{"formula": "orthorhombic La3AuO", "sg": "No. 62", "xc": "r²SCAN", "G-modulus [GPa]": 25, "Young's modulus [GPa]": 66}
{"formula": "orthorhombic MgAl2GeN4", "sg": "No. 31", "case": "temperature: 300", "xc": "HSE", "largest eigenvalue of the HSE06 κl tensor at 300 K [W/m-K]": 92.19, "κL,avg (300 K, isotopically pure, BTE, HSE06) [W/m-K]": 97.55, "HSE06-BTE ratio of four-phonon to total scattering for heat-conducting modes at T = 300 K [%]": 1.6, "κ-weighted median phonon MFP (HSE06, BTE, 300 K) [nm]": 358.0, "BTE-calculated a-axis lattice thermal conductivity κL at T = 300 K at the HSE06 level [W/m-K]": 92.19, "BTE-calculated LTC along the b axis at 300 K using HSE06 [W/m-K]": 84.43}
{"formula": "monoclinic Ca2Si5N8", "sg": "No. 9", "case": "(110)-oriented surface", "xc": "r2SCAN+rVV10", "remark": "may be polar", "surface energy [J m-2]": 2.40}
{"formula": "tetragonal MgCd3S4", "sg": "No. 121", "xc": "r²SCAN", "magnetic moment [μB per atom]": 0.00}
{"formula": "orthorhombic CaNiIn2", "sg": "No. 63", "case": "(170)-oriented surface, ISPIN = 1", "xc": "r²SCAN", "workfunction [eV]": 3.27}
{"formula": "HfTi2N2", "sg": "Immm", "xc": "r2SCAN+DMFT at 600 K with no U on the anions, paramagnetic, from the conductivity under 0.5 eV", "effective plasma frequency ωp from the DMFT optical spectral weight below 0.5 eV [eV]": 4.19}
{"formula": "ZrTi2Sb", "sg": "Cmcm", "case": "(111) surface", "xc": "r²SCAN", "surface energy [J m-2]": 1.64}
{"formula": "tetragonal Mg3Hg2Se5", "sg": "No. 119", "case": "(101)-oriented surface", "xc": "r²SCAN", "surface energy [J m-2]": 0.44}